Computed values

R3m-phase InGaZnO₄ doped on the Zn site at Y/(Y + Zn) = 25 at.% (3.1×10²¹ Y atoms/cm³), host crystal with unmixed Ga and Zn layers at its undoped r2SCAN lattice constants, regularly spaced neutral dopants, without spin-orbit effects | HSE06 on r2SCAN geometries (remark: this method missed its lab check) | computed change in Eg on adding as many electrons to the undoped host in jellium: -0.244 eV | blue shift of the absorption edge of the undoped host at the same electron concentration in jellium: 1.878 eV | m*e,opt of the undoped host at matched carrier density with jellium compensation: 0.610 mₑ | unscreened plasma frequency of the undoped host with the same number of electrons in a jellium background: 2.63 eV